1. amorphous La2Si2O7, reaction La-O + H2S → La-SH + H-O of one molecule with one La-O bond, at one 2.64 Å bond picked for a low transition state and for a low product, with the attacked La bonded to 9 O, and the leaving O to 3 La at angles of 95° and 138° to the bond, with the molecule beside it, before it reacts: r²SCAN+rVV10 (remark: a learned potential made the glass; other bonds change too) Bader charge on La at the site of attack 2.22 e, Bader charge of the leaving oxygen -1.30 e, Bader charge of the sulfur from the molecule -0.21 e, Bader charge on the transferred H atom 0.12 e